First-principles data

cubic CoAl (space group Pm$\bar{3}$m), biaxial tension, ε$_{xx}$ = ε$_{yy}$, σ$_{zz}$ = 0, z ⊥ (111) by RPBE → mean in-plane true stress (at 24% biaxial strain) 29.6 GPa